Task: estimate the DFT-PBE result for a 2D sheet of BiMnSbTe4.
Answer: ionization energy 4.62 eV

Q: What does DFT (LDA) give for a 2D sheet of SeTeW (+2.25% uniaxial strain along a shortest lattice vector, other dimensions held) (remark: doubtful)?
A: The ionization energy is 5.59 eV.

Q: What does DFT (LDA) give for a 2D sheet of BiSbSe3 (+1.5% biaxial strain in its plane)?
A: The ionization energy is 5.91 eV.

Task: estimate the revTPSS result for a 2D sheet of MoO3 (+1.2% biaxial strain in its plane).
Answer: ionization energy 8.60 eV